PrBe₁₃ in #226 | DFT (r2SCAN) | shear modulus of elasticity 125 GPa | E 273 GPa | Poisson's ratio ν 0.09 | theoretical density 3.10 g/cm^3 | hydrostatic bulk modulus 110 GPa | A^U 0.00 [measured: density = 3.076 g/cm³ (X-ray density)]
LTT La₂NiO₄ | r2SCAN+U | shear modulus of elasticity 54.7 GPa | E 145 GPa | Poisson's ratio ν 0.32 | theoretical density 6.95 g/cm^3 | hydrostatic bulk modulus 134 GPa | A^U 2.4 [measured: La2NiO4 (Fmmm): density = 7.02 g/cm³ (powder, 298 K, from literature cell parameters, X-ray density)]
ScCuIn₂ in #139 | DFT (r2SCAN) | shear modulus of elasticity 43.8 GPa | E 111 GPa | Poisson's ratio ν 0.27 | theoretical density 7.24 g/cm^3 | hydrostatic bulk modulus 80.8 GPa | A^U 0.23
Rh₇Sn in #225 | DFT (r2SCAN) | shear modulus of elasticity 128 GPa | E 327 GPa | Poisson's ratio ν 0.28 | theoretical density 12.1 g/cm^3 | hydrostatic bulk modulus 252 GPa | A^U 0.47
Cu2Ga3Al in P-4m2 | DFT (r2SCAN) | shear modulus of elasticity 42.5 GPa | E 111 GPa | Poisson's ratio ν 0.31 | theoretical density 6.40 g/cm^3 | hydrostatic bulk modulus 97.2 GPa | A^U 0.51
GdCBr in #12 | r2SCAN+rVV10 | shear modulus of elasticity 17.7 GPa | E 45.0 GPa | Poisson's ratio ν 0.27 | theoretical density 6.25 g/cm^3 | hydrostatic bulk modulus 30.3 GPa | A^U 2.3
SbSiSe₃ in #148 | r2SCAN+rVV10 | shear modulus of elasticity 14.9 GPa | E 38.2 GPa | Poisson's ratio ν 0.28 | theoretical density 4.86 g/cm^3 | hydrostatic bulk modulus 24.5 GPa | A^U 2.7
MgNi₅As₂ in #71 | DFT (r2SCAN) | shear modulus of elasticity 49.8 GPa | E 134 GPa | Poisson's ratio ν 0.35 | theoretical density 7.37 g/cm^3 | hydrostatic bulk modulus 145 GPa | A^U 0.59